Task: estimate the optB88-vdW result for SrYAgSe<sub>3</sub> (C2/m) (remark: doubtful: it includes the strain energy of another functional's geometry).
Answer: formation energy per atom -1.59 eV atom⁻¹